amorphous InGaZnO4 of low density (5.53 g/cm³), O atom (bonded to 1 In, 1 Ga and 1 Zn; to 1 In, 1 Ga and 2 Zn without the defect; 2.54 Å from the defect) at an O vacancy holding one H (charge +1; as H on metal; the missing O was bonded to 2 In and 1 Ga; nearest metals In at 2.0 Å, In at 2.2 Å, Ga at 2.9 Å, Ga at 3.1 Å and Zn at 3.2 Å) by LAK on r2SCAN geometries (remark: such values missed their lab check; a learned potential made the glass) → quadrupole coupling C_Q of ¹⁷O 4.73 MHz